## orthorhombic Fe4Ni (space group No. 69), (010) slab, t_film = 3.9 Å
PBEsol results
density of states within about 0.2 eV of the Fermi energy: 1.211 states/eV per atom
electron spin polarization in an energy window around E_F: -59.13 %
largest single-site spin moment (m_max): 2.674 μ_B

## trigonal Ga2NP (space group No. 156), (11-20) slab, t_film = 5.3 Å
vdW-DF-C09 results
remark: doubtful: it includes the strain energy of another functional's geometry
E_surf: 0.9 J m⁻²

## hieratite (K2SiF6), (110) slab, t_film = 11.4 Å
r2SCAN+D4 results
electron affinity: 0.8 eV

## hexagonal HfSiO4 (space group No. 186), (10-10) slab, t_film = 5.1 Å
r²SCAN results
VBM depth below vacuum: 7.9 eV

## orthorhombic CdZnO2 (space group No. 31), neutral O self-interstitial (O_i), 32-atom supercell, referenced to the pure elements
SevenNet-l3i5 (machine-learned potential) results
formation enthalpy: 1.4 eV

## ZnHfO3 (space group R3c), (11-20) surface, 5.3 Å film
PBE results
calculated E_g (direct): 3.035 eV

## rhombohedral Mg4TeSe3 (space group No. 160), (11-20) slab, t_film = 8.7 Å
PBEsol results
VBM depth below vacuum: 5.8 eV

## trigonal Sr3ZrTi2O9 (space group No. 164), neutral Sr-site vacancy (VSr) (site 2 of 2), 30-atom supercell, referenced to the pure elements
LDA results
formation enthalpy: 9.3 eV

## Ag3Sn, (100) surface slab, roughly 7 angstroms thick
PBEsol results
remark: doubtful
density of states within about 0.2 eV of the Fermi energy: 0.303 states/eV per atom

## orthorhombic PdNi3 (space group No. 47), (110) slab, t_film = 6.2 Å
PBEsol results
average nearest-neighbor distance: 2.440 angstrom
extent of the slab's atomic coordinates along the surface normal: 4.324 angstrom
minimum nearest-neighbour distance: 2.392 angstrom

## rhombohedral SnSiC2 (space group No. 160)
HSE06@PBE results
calculated band gap E_g: 1.7 eV

## monoclinic TaSnTe4 (space group No. 10), 2D sheet, 2-layer-thick film
vdW-DF-cx results
density of states within about 0.2 eV of the Fermi energy: 0.328 states/eV per atom

## LiGdSe2 (space group R-3m)
PET-OMat-S+D3(BJ) (machine-learned potential) results
cell volume per atom: 22 Å^3/atom

## PdPtTe4O10 (space group P-1), sheet, 1 layer
rVV10 results
VBM depth below vacuum: 4.3 eV

## ScGaAlN3 (space group P3m1)
r²SCAN results
cell volume per atom: 12 Å^3/atom

## orthorhombic TiAl2 (space group No. 65), neutral Ti-on-Al antisite (TiAl) (site 1 of 3), 36-atom simulation cell
PBE results
density of states within about 0.4 eV of the Fermi energy: 0.588 states/eV per atom